Simulation summary

Formula; Space group; Method; Result
strontianite (strontium carbonate); Pnma, No. 62; HSE06; computed direct band gap 6.46 eV
CdAl4As4S; R3m; r²SCAN; volume per atom 23.3 A^3/atom
Au4Mg2Sr(211) slab; I4/mmm, No. 139; r²SCAN; workfunction 3.56 eV
Cr8Re; I4/mmm, No. 139; r²SCAN, from the optical spectrum; Drude plasma frequency 2.36 eV
Cs6S4Ti; P63mc, No. 186; r²SCAN+rVV10; "largest site-resolved magnetic moment 0.76 Bohr magnetons; μ_0M_s 0.00 T; energy of the lowest non-ferromagnetic order relative to the ferromagnetic state -25 meV per magnetic atom"
La2OSn; P4/nmm, No. 129; r²SCAN+rVV10; magnetic moment 0.00 μB/atom
CaGa2Te4; I422, No. 97; r²SCAN; electronic part of the relative permittivity at the r²SCAN level 9.28
Aurivillius-phase Bi2O9W2; Pbcn, No. 60; HSE06; computed direct band gap 3.64 eV